DFT results

Q: What does HSE06 give for the (101) surface of tetragonal V2MoRu3 [P4/mmm, #123] (film 11.1 angstroms in thickness)?
A: The E_vac − EF is 4.0 eV.